First-principles data

single Sb adatom on a clean TiN(111) slab terminated by Ti / RPBE (remark: the same calculation in r2SCAN+rVV10 missed its lab check on barriers; the program warned about an electronic state; the slab's magnetism may be an artefact) / lowest hopping diffusion barrier: 0.093 eV
dissociation of adsorbed (CH3)3CNH2 into adsorbed (CH3)3CNH and H on CH2CHCH2-precovered Mo(110) (2.7 CH2CHCH2 per nm²), simulation cell of 1.12 nm² in the surface plane / harmonic transition-state theory on r²SCAN+rVV10//rev-vdW-DF2 (remark: the same calculation in rev-vdW-DF2 missed its lab check on clean surfaces' barriers; the barrier may be too high, as the path starts above the reactants' lowest state; any barrier to entering the layer is left out; may be too fast, as any rise to the separated fragments isn't counted) / log10(reaction probability per collision from the gas) at 300 °C, site blocking by the layer ignored: -2.7
Ni(CO)4 adsorbed on the Si-terminated NiSi2(111) surface precovered with 15.6 Si atoms/nm², simulation cell of 1.15 nm² in the surface plane / r²SCAN+rVV10//rev-vdW-DF2 (remark: the same calculation in rev-vdW-DF2 missed its lab check on clean surfaces) / adsorption energy, with more negative values meaning stronger binding: -0.35 eV / weakening of adsorption relative to the clean surface (positive if weaker): 0.07 eV
gaseous GeH2(NH3), name: amminedihydridogermanium / binary-encounter-Bethe (BEB) theory on G0W0 levels//ωB97X-D3(BJ) (remark: not checked against measurements) / electron-impact ionization rate constant (Maxwellian EEDF, Te = 2 eV): 9e-16 m³/s / electron-impact ionization rate constant (Maxwellian EEDF, Te = 3 eV): 4.9e-15 m³/s / electron-impact ionization rate constant (Maxwellian EEDF, Te = 5 eV): 2.2e-14 m³/s / electron-impact ionization rate constant (Maxwellian EEDF, Te = 10 eV): 8.4e-14 m³/s
Si3H8* → SiH3SiH2SiH2* + H* step on Co/Si-terminated CoSi(100) carrying 3.2 preadsorbed N,N'-dimethylacetamidinate (Me-amd) ligands per nm², 1.56 nm² cell, Me-amd: N,N'-dimethylacetamidinate / harmonic transition-state theory on optB88-vdW//rev-vdW-DF2 (remark: the same calculation in rev-vdW-DF2 missed its lab check on clean surfaces' barriers; the layer rearranges into a lower form than its reference; the layer has a lower arrangement that the search missed) / base-10 logarithm of the per-site reverse rate constant in s⁻¹ at 300 °C and unit coverages: 5.5
SiO2 on the basal planes of 4H-SiC, Si atom (bonded to 4 C at 1.84 to 1.92 Å; bonded to the added C; 5.7 Å into the 4H-SiC from the interface at the Si face (0001) of 4H-SiC) at interstitial C (charge +2; 6.8 Å into the 4H-SiC from the interface at the Si face (0001) of 4H-SiC) in a stack / r²SCAN ΔSCF on HSE06 geometries (remark: atoms' shifts narrowly missed their lab check; one small model of the interface; the frozen core made Si's shifts 12% too large in test molecules) / EB(Si 2p) − ⟨EB⟩(Si 2p inside defect-free 4H-SiC): 1.28 eV
otherwise H-covered Si(110), band of the Si-H stretch of SiH3 bonded to Si (2 modes per cell) at the reacting site after the step Si2H6(g) → Si2H5* + H* (at two bonded surface atoms (bare Si and bare Ge)), 1.3 nm² cell / r²SCAN+rVV10 (remark: the product may have lower forms) / lower end of the band's harmonic frequency range: 2193 cm⁻¹ / harmonic wavenumber of the highest mode in the band: 2215 cm⁻¹ / harmonic wavenumber for polarization perpendicular to the surface: 2195 cm⁻¹ / ν̃_harm for in-plane polarised light: 2213 cm⁻¹
hexagonal lanthanum sesquioxide (P-3m1), O-site vacancy adjacent to a substitutional Al impurity at the La site, charge -1, spin 1/2, on the O site with 4 La at a mean 2.39 Å, about Cs symmetry, nucleus: La with 6 O at 2.35 to 2.86 Å, 3.83 Å from the atom with the most spin / DD-PBE0 on HSE06 geometries / ∫(ρ↑ − ρ↓) dV over the atom's Voronoi cell: 0.137 electrons